Calculated properties

Compound & Space group & Method & Average volume per atom [Å³ per atom] \\
\hline
Cs$_2$RbKCl$_4$ & P2/m, monoclinic & PET-MAD-S 1.6+D3(BJ) (machine-learned potential) & 37 \\
Mg$_4$ZnSSeTe$_3$ & Cm, monoclinic & CAM-B3LYP & 29 \\